Calculated properties

MACE-MPA-0 (machine-learned potential) gives VFeCoGe (space group P4mm, tetragonal) an elastic modulus C44 of 94.95 GPa, a VRH Poisson's ratio of 0.375, a polycrystalline longitudinal sound velocity of 4.962 km/s, a polycrystalline transverse sound velocity of 2.222 km/s and a θ_D^el of 327.3 K. MACE-MPA-0 (machine-learned potential) gives Fe₃GaCd₂ (space group P4/mmm, tetragonal) an elastic modulus C44 of 72.19 GPa, a VRH Poisson's ratio of 0.319, a polycrystalline longitudinal sound velocity of 4.621 km/s, a polycrystalline transverse sound velocity of 2.382 km/s and a θ_D^el of 321.4 K. DFT-r2SCAN predicts that TaB (space group Fm-3m, cubic) has an elastic modulus C44 of 132.5 GPa, a VRH Poisson's ratio of 0.236, a polycrystalline longitudinal sound velocity of 6.080 km/s, a polycrystalline transverse sound velocity of 3.575 km/s and a θ_D^el of 514.7 K. PET-OMat-S (machine-learned potential) predicts that Rh₄Co₅Ni (space group P-6m2, hexagonal) has an elastic modulus C44 of 81.73 GPa, a VRH Poisson's ratio of 0.284, a polycrystalline longitudinal sound velocity of 5.703 km/s, a polycrystalline transverse sound velocity of 3.132 km/s and a θ_D^el of 449.4 K. PET-MAD-S 1.6 (machine-learned potential) gives PtPd2Cu (space group P4/mmm) an elastic modulus C44 of 86.61 GPa, a VRH Poisson's ratio of 0.353, a polycrystalline longitudinal sound velocity of 4.437 km/s, a polycrystalline transverse sound velocity of 2.115 km/s and a θ_D^el of 292.4 K. SevenNet-l3i5 (machine-learned potential) predicts that Mg₂CoAl (space group P6₃/mmc, hexagonal) has an elastic modulus C44 of 30.99 GPa, a VRH Poisson's ratio of 0.350, a polycrystalline longitudinal sound velocity of 5.901 km/s, a polycrystalline transverse sound velocity of 2.834 km/s and a θ_D^el of 370.4 K. PET-OMat-S (machine-learned potential) predicts that KRb2Ag3BiSb (space group R3m) has an elastic modulus C44 of 5.73 GPa, a VRH Poisson's ratio of 0.357, a polycrystalline longitudinal sound velocity of 2.068 km/s, a polycrystalline transverse sound velocity of 0.976 km/s and a θ_D^el of 99.64 K. PET-OMAD-S (machine-learned potential) gives Au₁₂InSn₂ (space group I4/m, tetragonal) an elastic modulus C44 of 20.27 GPa, a VRH Poisson's ratio of 0.442, a polycrystalline longitudinal sound velocity of 3.010 km/s, a polycrystalline transverse sound velocity of 0.972 km/s and a θ_D^el of 125.8 K. SevenNet-l3i5 (machine-learned potential) gives Ga₃AlAsSb₃ (space group R3m, rhombohedral) an elastic modulus C44 of 17.78 GPa, a VRH Poisson's ratio of 0.285, a Vickers hardness (empirical model) of 2.902 GPa, a polycrystalline longitudinal sound velocity of 3.578 km/s, a polycrystalline transverse sound velocity of 1.963 km/s and a θ_D^el of 214.2 K. PET-OMAD-S (machine-learned potential) gives HfW2N (space group P4/nmm) an elastic modulus C44 of 132.5 GPa, a VRH Poisson's ratio of 0.284, a polycrystalline longitudinal sound velocity of 5.195 km/s, a polycrystalline transverse sound velocity of 2.854 km/s and a θ_D^el of 396.2 K. DFT-HSE06 gives InGa₂ (space group I4/mmm, tetragonal) (remark: doubtful: it relaxed to a cell whose proportions differ from the given one's by over 8%) an elastic modulus C44 of 7.39 GPa. SevenNet-l3i5 (machine-learned potential) predicts that BaTa₂As₂O₁₁ (space group R-3m, rhombohedral) has an elastic modulus C44 of 42.09 GPa, a VRH Poisson's ratio of 0.253, a polycrystalline longitudinal sound velocity of 4.966 km/s, a polycrystalline transverse sound velocity of 2.854 km/s and a θ_D^el of 372.6 K. DFT-r2SCAN predicts that CrFe₅Cu₂ (space group I4/mmm, tetragonal) (remark: doubtful) has an elastic modulus C44 of 77.64 GPa and a largest on-site spin moment of 3.103 μB. DFT-HSE06 predicts that TiTaNiAl₅ (space group P4/mmm, tetragonal) (remark: doubtful) has an elastic modulus C44 of 76.98 GPa, a VRH Poisson's ratio of 0.271, a polycrystalline longitudinal sound velocity of 5.998 km/s, a polycrystalline transverse sound velocity of 3.363 km/s and a θ_D^el of 449.2 K. SevenNet-l3i5+D3(BJ) (machine-learned potential) gives InScO₃ (space group R3m, rhombohedral) an elastic modulus C44 of 52.82 GPa, a VRH Poisson's ratio of 0.338, a polycrystalline longitudinal sound velocity of 6.507 km/s, a polycrystalline transverse sound velocity of 3.223 km/s and a θ_D^el of 457.7 K. DFT-PBEsol predicts that CsNiIrCl₆ (space group P312, trigonal) has an elastic modulus C44 of 6.84 GPa, a largest on-site spin moment of 1.402 μB, a VRH Poisson's ratio of 0.309, a polycrystalline longitudinal sound velocity of 3.069 km/s, a polycrystalline transverse sound velocity of 1.614 km/s and a θ_D^el of 177.0 K.